| crystal | symmetry | system | functional | remark | result |
|---|---|---|---|---|---|
| AgCu₇ | #225 | - | HSE06 hybrid DFT | - | atomic volume 12.8 Å³ per atom |
| Hg₂CdMgSe₄ | #2 | (010) plane strained biaxially by -1.2% | r2SCAN meta-GGA | - | harmonic mean of the directional hole effective masses 0.696 mₑ; E_strained − E_unstrained 1.159 meV per atom; average in-plane stress (tensile positive) -0.513 GPa |
| CuHgAlTe3 | Cm | - | TASK | - | harmonic mean of the directional hole effective masses 0.273 mₑ |
| H8Mn3P2O12 | P21/c | - | GGA-PBEsol | not the ground state | bulk modulus B_0 65 GPa |